With r2SCAN, we obtain for a neutral vacant N site (Va_N) (site 2 of 4) in Ti5NbC2N4 (space group P3m1, #156) (48-atom cell, from the pure elements) a ΔEf of 2.13 eV. With r2SCAN, we obtain for the neutral Ga self-interstitial (Ga_i) in Sr-Ag-Ga-Al compound Sr2Ag3GaAl4 (space group P-4m2, #115) (30-atom cell, from the pure elements) (remark: doubtful: a label or description may not fit the structure that was computed) a ΔEf of 0.92 eV. With HSE06, we obtain for a neutral vacant S site (Va_S) (next to 1 Mg and 3 Y) in magnesium yttrium chromium sulfide Mg2Y3CrS8 (space group R-3m, #166) (28-atom cell, from the pure elements) (remark: doubtful: it includes the strain energy of another functional's geometry) a ΔEf of 4.44 eV. Calculations on neutral antisite Mo on the Se sublattice (Mo_Se) (next to 2 Mo and 1 Nb) in NbMoS2Se2 (space group P-1, #2) (24-atom cell, from the pure elements) with rVV10 (remark: doubtful: it relaxed to a cell whose proportions differ from the given one's by over 8%) yield a ΔEf of 3.58 eV. With r2SCAN, we obtain for a neutral vacant P site (Va_P) (site 5 of 7) in Ga6Al2P7Sb (space group P1, #1) (32-atom cell, from the pure elements) a ΔEf of 3.61 eV. Calculations on neutral antisite I on the Br sublattice (I_Br) (2-fold site) in Zn3AsBr2I (space group Pm, #6) (28-atom cell, from the pure elements) with r2SCAN yield a ΔEf of 0.50 eV. With PET-OMat-S (machine-learned potential), we obtain for a neutral vacant Al site (Va_Al) in Ru-Co-Ni-Al compound RuCo2NiAl4 (space group P4/mmm, #123) (32-atom cell, from the pure elements) a ΔEf of 3.45 eV. Calculations on a neutral vacant Sn site (Va_Sn) (next to 6 As) in Sn2AsTe (space group P-3m1, #164) (36-atom cell, from the pure elements) with HSE06 (remark: doubtful: it includes the strain energy of another functional's geometry) yield a ΔEf of 0.74 eV. Calculations on neutral antisite Ga on the Au sublattice (Ga_Au) (4-fold site) in Ba-Au-In-Ga compound Ba2Au3InGa4 (space group P-4m2, #115) (30-atom cell, from the pure elements) with r2SCAN+SOC (remark: doubtful: it includes the strain energy of another functional's geometry) yield a ΔEf of 0.21 eV. With r2SCAN+rVV10, we obtain for a neutral vacant F site (Va_F) (site 3 of 3) in manganese zinc fluoride Mn3ZnF8 (space group C222, #21) (36-atom cell, from the pure elements) (remark: not the ground state) a ΔEf of 5.39 eV. Calculations on a neutral vacant Ba site (Va_Ba) (site 2 of 2) in barium yttrium iron oxide Ba3YFe2O9 (space group P-3m1, #164) (30-atom cell, from the pure elements) with vdW-DF-cx (remark: doubtful: it includes the strain energy of another functional's geometry) yield a ΔEf of 8.63 eV. With PET-OMat-S (machine-learned potential), we obtain for a neutral vacant N site (Va_N) (site 2 of 2) in In4N2PAs (space group P3m1, #156) (32-atom cell, from the pure elements) a ΔEf of 0.47 eV. With r2SCAN, we obtain for neutral antisite Mg on the Cr sublattice (Mg_Cr) in magnesium chromium gallium sulfide Mg2Cr3GaS8 (space group R-3m, #166) (28-atom cell, from the pure elements) (remark: not the ground state) a ΔEf of 0.60 eV. With GAM, we obtain for a neutral vacant P site (Va_P) (5-fold site) in ordered InP0.5Sb0.5 (space group P-1, #2) (36-atom cell, from the pure elements) (remark: doubtful: it includes the strain energy of another functional's geometry) a ΔEf of -0.11 eV. Calculations on a neutral vacant Cu site (Va_Cu) in Ta-Pd-Cu compound TaPdCu4 (space group F-43m, #216) (24-atom cell, from the pure elements) with r2SCAN yield a ΔEf of 0.94 eV. Calculations on a neutral vacant Ir site (Va_Ir) in ullmannite-type IrBiTe (48-atom cell, from the pure elements) with r2SCAN yield a ΔEf of 2.14 eV.